First-principles data

With r2SCAN, we obtain for the (10-10) facet of titanium aluminum carbide 312 MAX phase a surface energy per unit area of 2.15 J/m².
With r2SCAN with spin-orbit coupling in second variation, we obtain for Ge3V2Zr3 in #193 an orbital magnetic moment of the most magnetic atom (r2SCAN) of -0.025 μ_B.